Calculations on the reaction CoCp2(g) + 10 H2O2(g) → Co(s) + 10 CO2(g) + 15 H2(g) with RPBE//rev-vdW-DF2 (remark: this method missed its lab check, putting depositions too far uphill) yield a ZPE-uncorrected reaction energy (electronic energies only) of -28.29 eV, a free energy of reaction, ΔGr, at 200 °C and a partial pressure of 1 bar for each gas of -38.70 eV, a free energy of reaction, ΔGr, at 300 °C and a partial pressure of 1 bar for each gas of -40.30 eV and a free energy of reaction, ΔGr, at 400 °C and a partial pressure of 1 bar for each gas of -41.92 eV.

With r²SCAN, we obtain for a Ga atom (bonded to 4 O; 3.67 Å from the defect) at interstitial H (charge -1; as a hydroxyl; nearest metals Ga at 2.6 Å, In at 2.7 Å, In at 2.9 Å, In at 2.9 Å and Ga at 2.9 Å) in amorphous In-Ga-O with In:Ga = 1:1 (remark: such values missed their lab check; a learned potential made the glass; metals trap two of the electrons, and in HSE06 such forms are almost never as stable as charge +1) a ⁷¹Ga quadrupolar coupling constant C_Q of 12.9 MHz and a quadrupolar asymmetry parameter ηQ of 0.88.

Calculations on an O atom (of a hydroxyl; neighbours In at 2.18 Å (which has 5 O), In at 2.20 Å (6 O), Zn at 2.38 Å (5 O); H at 0.998 Å; 1.0 Å from the defect) at interstitial H (charge +1; as a hydroxyl; nearest metals Zn at 2.4 Å, Ga at 2.4 Å, In at 2.4 Å, In at 2.5 Å and Zn at 2.6 Å) in amorphous In-Ga-Zn-O (In:Ga:Zn = 5:1:3) with r2SCAN ΔSCF (remark: a learned potential made the glass; without the cell's charged background, about 0.2 eV higher per unit of positive charge) yield a XPS chemical shift ΔEb of the O 1s level relative to its mean in the defect-free film of 0.99 eV.

Calculations on the second transition state in the aqueous oxidation of the Si-H bond of SiH(GeH3)2-H (a cluster model of SiGe) by H2O2 with F⁻ (3 further explicit waters, etchant at 1 mol/L, its parts already together, multistep oxidation; at this point: H-O forms, Si-H breaks, O-O breaks and H transfer) with ωB97M-V/SMD//B3LYP-D4 yield a Wiberg index of the scissile Si–H bond to the leaving group of 0.65, a charge of the central Si in Knizia's intrinsic atomic orbital scheme of 0.61 e and a charge of the departing H atom in the intrinsic atomic orbital basis of -0.11 e.

With HSE06-D3(BJ)//r2SCAN+rVV10 with a CCSD(T) cluster correction, we obtain for the reaction N-H* + SiH3Cl → N-SiH3* + HCl (first ligand exchange) on β-Si3N4(0001) with 6.0 NH2 and 6.0 NH per nm² (1.50 nm² cell) (remark: not checked against measurements) a pre-reaction adsorption energy (negative = energetically favorable) of -0.54 eV, a net energy change from isolated reactants to isolated products of 0.07 eV, a relative energy of the adsorbed product state before desorption (separated reactants = 0) of -0.07 eV and an E_des of the gas-phase product of 0.14 eV.

With PBEsol on HSE06 geometries, we obtain for an Y–Zn defect pair (Y_Al–Zn_Al) in wurtzite aluminium nitride (charge +1, spin 1, about C1 symmetry, nucleus: Al with 4 N at 1.87 to 1.91 Å, 4.34 Å from the atom with the most spin) (remark: the isotropic part lacks core polarization) an a_iso(²⁷Al) of -7.31 MHz and a b(²⁷Al) = (A∥ − A_iso)/2 of 0.42 MHz.

Calculations on Rh substituting for Be (Rh_Be) in wurtzite beryllium monoxide in P6₃mc (in the growth that favours it most, with chemical potentials relative to the elements of 0 eV for Rh and -4.42 eV for Be) with r2SCAN with HSE06 band edges (remark: not checked against measurements) yield an E_f(q = +1, EF = E_VBM) of 1.33 eV, an E_f(q = 0, EF = E_VBM) of 4.65 eV, an E_f(q = -1, EF = E_VBM) of 10.12 eV, an E_f(q = -2, EF = E_VBM) of 17.22 eV and a formation energy for EF in the middle of the band gap of 4.65 eV.

Calculations on a shorted capacitor of wurtzite Al0.67Sc0.33N (0001) between Pt(111) electrodes (8 cation planes thick, ordered alloy with zigzag chains of the rarer cation, fcc Pt strained to fit the film, abrupt single-domain model, with Hf in place of all the outermost cations at its top interface, at the bottom electrode) with LDA on r2SCAN+rVV10 geometries (remark: the same calculation in r2SCAN+rVV10 missed its lab check; includes any change in the interface's bonding) yield an electron barrier change ΔΦn upon polarization switching (away from the electrode minus toward it) of -0.30 eV.

With r2SCAN+rVV10 on r2SCAN geometries, we obtain for one impact of a neutral 25 eV Ar atom on Si(111) bearing one H on each top Si atom, 7.8 per nm² of these then exchanged for F (incident along the normal, aimed at a point 0.1 Å from the highest Si atom, on a line that passes 0.10 Å from F 1.6 Å above the top and 0.10 Å from Si at the top, slab at 0 K) (remark: not checked against measurements; one trajectory, not a mean) an E_final − E_initial (relaxed slab + outgoing species at rest vs. untouched slab + free projectile) of 7.88 eV.

Calculations on an O atom (neighbours Ga at 1.82 Å (which has 4 O), Zn at 1.88 Å (3 O), In at 2.54 Å (4 O); 3.37 Å from the defect) at an O vacancy (charge 0; the missing O was bonded to 2 In and 1 Ga; nearest metals In at 1.5 Å, Ga at 1.9 Å, Zn at 3.0 Å, In at 3.1 Å and Ga at 3.4 Å) in a-InGaZnO₄ at a low density of 4.75 g/cm³ with r2SCAN with a full core hole (remark: such values missed their lab check; a learned potential made the glass; includes a lasting rearrangement of the glass) yield a ΔE_onset (O K-edge XAS, relative to the same atom without the defect) of -0.69 eV and a shift of the intensity-weighted mean energy of the O K-edge absorption vs. the same atom with the defect absent of 0.03 eV.

With rev-vdW-DF2, we obtain for an ordered monolayer of the phosphonic acid C8H19O3P (R-PO(OH)2 → RPO3* + H2, R = octyl) on clean Ta(110) (3.72 molecules per nm², 2 per cell) (remark: not checked against measurements) a reaction energy per molecule relative to the uncoated surface and gas-phase molecules (negative = favorable) of -4.60 eV, an area-normalised energy of reaction between the uncoated substrate and the vapour (negative when exothermic) of -17.1 eV/nm² and a work function of the surface without the monolayer of 5.06 eV.

Calculations on diffusion of F toward the bulk at the Si/Ti-terminated Ti₅Si₃(0001) surface (2.1 F atoms/nm², from its most stable site up to 2.15 Å deep to that 2.15 to 4.3 Å deep) with rev-vdW-DF2 (remark: not checked against measurements; not fully relaxed) yield an overall energy barrier without zero-point correction of 1.71 eV, a zero-point energy correction to the barrier of 0 eV and a preexponential factor A at 300 °C of 3.1e+12 s⁻¹.

Calculations on Os substituting for Hf (Os_Hf) in baddeleyite-type hafnium dioxide (charge +1, spin 3/2, about C1 symmetry, nucleus: Os with 6 O at 1.89 to 2.05 Å, part of the defect and with the most spin) with DD-PBE0 on HSE06 geometries (remark: transition-metal guests' couplings missed their lab check; the orbital term is left out, and may be large; the isotropic part lacks core polarization) yield a ¹⁸⁹Os anisotropic hyperfine parameter b (A∥ = a + 2b) of 5.60 MHz.

With binary-encounter-Bethe (BEB) theory on G0W0 levels//ωB97X-D3(BJ), we obtain for gaseous ReMe4 (name: tetramethylrhenium) (remark: not checked against measurements) a total cross section for ionization by electron impact at 50 eV of 21.1 Å², a total cross section for ionization by electron impact at 70 eV of 21.7 Å², a total cross section for ionization by electron impact at 100 eV of 20.7 Å², a total cross section for ionization by electron impact at 200 eV of 16.0 Å², a total cross section for ionization by electron impact at 500 eV of 9.19 Å² and a total cross section for ionization by electron impact at 1000 eV of 5.52 Å².

Calculations on a Zn interstitial (Znᵢ) in rhombohedral dibismuth tritelluride (with the pure elements as reservoirs) with rev-vdW-DF2 with HSE06 band edges (remark: a lower state may be missing; not checked against measurements) yield a formation energy for EF in the middle of the band gap of 0.16 eV and a q minimizing the formation energy E_f(q) at EF = Eg/2 above the VBM of 2 e.

With harmonic transition-state theory on optB88-vdW//rev-vdW-DF2, we obtain for the reaction SiH2Cl2* → SiHCl2* + H* on Si-terminated PtSi(011) (axes b < a < c) precovered with 6.3 Cl per nm² (1.58 nm² cell) (remark: the same calculation in rev-vdW-DF2 missed its lab check on clean surfaces' barriers; the surface itself rearranges) a decadic logarithm of the forward rate coefficient in s⁻¹ at 200 °C of 0.6, a decadic logarithm of the forward rate coefficient in s⁻¹ at 300 °C of 2.5, a decadic logarithm of the forward rate coefficient in s⁻¹ at 400 °C of 3.8, a log10 of the reverse reaction rate per site in s⁻¹ at unit coverages and 300 °C of 5.6 and a log10 of the probability of reaction per impinging gas molecule at 300 °C, provided the layer does not block it of -10.3.

With HISS, we obtain for an N dangling bond (two Si back-bonds) carrying added H in the interface region of Si₃N₄ on polar Al₀.₂₅Ga₀.₇₅N (3.4 Å into the amorphous Si3N4 from interface 2, the N face, (000-1), of Al0.25Ga0.75N against Si3N4) (remark: one site in one model; shallow levels aren't counted; a lower structure may be missing; a form with H as a separate proton is probably lower) a charge state stable throughout the band gap of Al₀.₂₅Ga₀.₇₅N of 0.00 e.

Calculations on gaseous TaMe5 (name: pentamethyltantalum) with binary-encounter-Bethe (BEB) theory on G0W0 levels//ωB97X-D3(BJ) (remark: not checked against measurements) yield a total cross section for ionization by electron impact at 10 eV of 0.250 Å², a total cross section for ionization by electron impact at 12 eV of 1.34 Å², a total cross section for ionization by electron impact at 15 eV of 4.12 Å², a total cross section for ionization by electron impact at 20 eV of 9.70 Å², a total cross section for ionization by electron impact at 30 eV of 17.0 Å² and a total cross section for ionization by electron impact at 50 eV of 22.2 Å².

Calculations on a surface Ti atom (bonded to 5 N, and to Cl of the adsorbate; 0.1 Å below the adsorbate-free surface's top heavy atom; one of 2 alike) beside intact adsorbed HfCp2Cl2 on bare TiN(100) surface (coverage 0.86 per nm²) with RPBE ΔSCF on r2SCAN+rVV10 geometries (remark: its lab check passed, but had no case like this) yield a Ti 2p3/2 chemical shift referenced to the substrate's own Ti 2p3/2 line of 0.12 eV.

With r2SCAN+rVV10, we obtain for wurtzite-type GaN with beryllium substituted on 4.17% and tin on 4.17% of the cation sites (stress-free, one quasi-random Ga44Be2Sn2N48 cell, lowest unconstrained path found for polarization reversal in 48 formula units) (remark: not checked against measurements) a ferroelectric switching barrier of 115.5 meV per formula unit.

Calculations on an isolated 1.1 nm thick (100) slab of cobalt monosilicide in P2₁3 (20 atomic layers, both faces Co/Si-terminated and cut 0.87 Å above the next Co/Si layer, with 5.2 Cl atoms/nm² adsorbed in an ordered layer on the top face) with PBEsol + non-self-consistent spin-orbit coupling on rescaled r2SCAN geometries (remark: functionals differ widely on its moments) yield an electronic density of states D(EF) per atom of the conducting material of 0.572 states/(eV atom).

Calculations on a Zn atom (bonded to 4 O at 1.91 to 2.16 Å) (the lower in coupling of 2 such) in amorphous Ga-Zn-O with Ga:Zn = 1:5 (defect-free, quenched sample 6) with r²SCAN (remark: such values missed their lab check; a learned potential made the glass) yield a zinc-67 quadrupolar coupling C_Q of -32.8 MHz and a quadrupolar asymmetry parameter ηQ of 0.45.

Calculations on a Hf–H defect pair (Hf_Al–Hᵢ) in rhombohedral lanthanum aluminum oxide (in its lowest form at each charge) with HSE (remark: rough, as the host's stress is far from linear; the supercell may bias an open shell's anisotropy; not checked against measurements) yield a CTL (+1/0) referenced to the valence band edge, cell volume changed hydrostatically by -1.5% of 1.938 eV, a CTL (+1/0) referenced to the valence band edge, cell volume changed hydrostatically by +1.5% of 1.917 eV, a defect level E(+1/0) − Ev, (001) biaxial strain of +2% of 1.830 eV and a thermodynamic transition level (+1/0) relative to the valence band maximum, uniaxial stress along [100] giving -1% strain, energetically preferred orientation of 1.838 eV.

Calculations on Mo substituting for Al (Mo_Al) in alpha-aluminium oxide in R-3c (charge 0, spin 3/2, about C3 symmetry, nucleus: Al with 6 O at 1.85 to 2.00 Å, 3.53 Å from the atom with the most spin, mean of 3 alike) with HSE (remark: the isotropic part lacks core polarization) yield an a_iso(²⁷Al) of 5.34 MHz and a b(²⁷Al) = (A∥ − A_iso)/2 of 0.71 MHz.